## boron-decorated Σ5(310) boundary of nickel
VASP (PBEsol) results
work of separation: 4.85 J m⁻²
grain boundary segregation energy: -1.64 eV per solute
embrittling energy: -0.762 eV per solute
E_seg of the least bound solute: -1.64 eV

## TbNi2B6 in Cmmm
GGA-PBEsol results
mass per unit volume: 7.04 g/cm3
D(EF): 0.22 per eV per atom

## CoIrGa2 in Fm-3m, (210) face
RPBE results
hydrogen adsorption energy calculated with the RPBE functional: -0.54 eV
sulfur adsorption energy calculated with the RPBE functional: -1.23 eV
RPBE adsorption energy difference E_ads(H) − E_ads(S): 0.69 eV

## TiFeRuSi in F-43m
TASK results
calculated min. direct gap minus Eg (TASK mGGA): 0.05 eV

## beryllium-doped BP with a dopant concentration of 10^19.62 cm⁻³, grown at 1100 °C and anion share 0.6
VASP (PBEsol with hybrid band edges) results
log10 of the free hole concentration p in cm⁻³: 19.62
acceptor ionization energy: 0.0792 eV
log₁₀ of the solubility C_sol in cm⁻³: 18.78
chemical-potential supersaturation: 0.471 eV

## Cu/Pd(111) at 85 °C and 10000 Pa
Our DFT code (PBE) results
remark: counted from water less hydrogen
ΔE_O: 0.61 eV

## CsPd2Sb2 in I4/mmm
r2SCAN+rVV10 results
E_form: -0.5 eV atom⁻¹

## MoTe2 with 10% MoSe2, doped with 10^20.2 cm⁻³ Nb, grown at 800 °C with anion share 0.6 and 10^−0.5 bar of hydrogen, annealed at 650 °C
HSE06 with charged-cell correction results
acceptor ionization energy: 0.112 eV

## SiO2: α-quartz with 2 O removed, structure 2c0060
r2SCAN meta-GGA results
energy relative to the starting structure: -0.06 eV

## (110) GaP substrate covered with 2 atomic planes of AlP followed by Ti
GGA-PBEsol results
work of separation: 2.31 J m⁻²

## PbZnF4 in I41/a
r2SCAN meta-GGA results
calculated bandgap energy: 4.8 eV

## As2O5 in C2/c
DD-r2SCANH with spin-orbit coupling results
minimum direct energy gap less the fundamental gap with the dielectric-dependent hybrid DD-r²SCANH: 0.23 eV

## CsTi3Bi2Sb3 in P63/mmc, (0001) face
r2SCAN+rVV10 results
E_surf: 0.3 J m⁻²

## Sr2CoVO6 in Fm-3m
r2SCAN+U results
mass per unit volume: 5.81 g/cm3

## Cu–0.11% Ti with a grain size of 120 nm and Σ5(100) twist grain boundaries
VASP (PBEsol) with Borisov's relation results
host-metal activation energy in the covered boundary: 1.00 eV
intragranular solute concentration: 0.086 at%
energy change on segregation: -0.386 eV
log10 hours to failure: 2.55

## Pm2SnI2 in R-3m
HSE06 hybrid DFT results
remark: 4f levels left out
calculated bandgap energy: 0.2 eV